First-principles data

[r2SCAN] Cu3Ti2 (space group I4/mmm, no. 139) (remark: metallic, and in good metals electrons carry most of the heat): ratio of bulk modulus to shear modulus = 2.64, longitudinal wave velocity = 5.64 km s⁻¹, transverse acoustic velocity = 2.83 km s⁻¹, average sound velocity = 3.17 km s⁻¹, Debye temp. = 395 K, κ_min = 1.1 W/m-K
[r2SCAN] AlAg3La (space group I4mm, no. 107): enthalpy of formation = -0.24 eV/atom
[r2SCAN] ordered Hf0.5Zr0.5Pd (space group Pmc21, no. 26): ε1 at 633 nm = -2.2, Im(ε) at 633 nm = 20
[r2SCAN+rVV10] Tl5OCl2F (space group Cmc21, no. 36): principal EFG component Vzz at the O site = -2.60 ×10²¹ V/m², ηQ(O) = 0.06, magnitude of e²qQ/h at the O site = 1.61 MHz, highest O NQR frequency = 0.482 MHz, principal EFG component Vzz at the F site = -1.60 ×10²¹ V/m², ηQ(F) = 0.01
[r2SCAN+U+rVV10 shifted to the HSE06 gap] Rb2MnCl4F2 (space group I4/mmm): refractive index perpendicular to the c axis at 589 nm = 2.12, nc(589 nm) = 1.69
[r2SCAN] La8PdPt5 (space group I-4): closest La–Pt contact distance = 2.91 Å, closest La–Pd contact distance = 2.96 Å
[r2SCAN] GaPt2Ca (space group R-3m, no. 166): unscreened plasma energy of the conduction electrons = 4.49 eV, unscreened plasma energy (minimum over polarisation directions) = 3.45 eV, lowest plasmon frequency = 12.56 eV, plasmonic quality factor −ε1/ε2 at 633 nm = 0.35, fraction of incident sunlight absorbed by an opaque specimen = 36 %, daylight transmittance of a 10 nm film = 31 %
[r2SCAN + SOC] C24H30Cd2N2O10 (space group P-1): valence-band spin splitting = 0.00 meV, k-linear spin-splitting coefficient of the valence band = 0.00 eV Å, conduction-band spin splitting = 0.00 meV, spin-splitting coefficient α for conduction electrons = 0.00 eV Å
[r2SCAN + SOC] Ra2CaC6O6N6 (space group R-3): valence-band spin splitting = 0.00 meV, k-linear spin-splitting coefficient of the valence band = 0.00 eV Å, conduction-band spin splitting = 0.00 meV, spin-splitting coefficient α for conduction electrons = 0.00 eV Å
[r2SCAN] LiAgTcCl6 (space group P-31c): valence-band separation Ev1 − Ev2 within the VBM spin channel = 0.05 eV
[r2SCAN] CuRhRuSi (space group F-43m, no. 216): reflectance dip wavelength = 570 nm, dip reflectance = 48 %
[r2SCAN+rVV10] Yb3SbI2Br (space group P4/mmm, no. 123): atomic volume = 33.3 A^3/atom
[r2SCAN] La6ZnGa5 (space group Immm): reflectance at a wavelength of 450 nm = 60 %, reflectance at a wavelength of 550 nm = 64 %, reflectance at a wavelength of 633 nm = 58 %, reflectance at a wavelength of 650 nm = 58 %
[r2SCAN] Zn5Pd6Ni (space group Cmmm, no. 65): nickel 3d density of states at the Fermi energy per eV per nickel atom = 1.28, palladium 4d density of states at the Fermi energy per eV per palladium atom = 0.14, zinc 3d density of states at the Fermi energy per eV per zinc atom = 0.007
[r2SCAN] Ag2Zn (space group C2/m): density of electronic states at εF = 0.27 per eV per atom
[r2SCAN] SrAl2O7B2 (space group R-3c, no. 167): in-plane (ab) hole effective mass = 16 m_0, mh* (∥ c) = 7.4 m_0